| compound | theory | magnetic moment [μB/atom] | experiment |
|---|---|---|---|
| half-Heusler CoMnSb | GGA-PBEsol | 1.00 | saturation moment per atom 1.33 μB (C1b) |